tetragonal Ta2Ti2PN3 (I4/mmm) was studied in r²SCAN+rVV10 (remark: doubtful: it includes the strain energy of another functional's geometry), where its TaTiN2–TaTiP2 mixing energy (P4/mmm endmembers as reference) equals 286.2 meV/atom.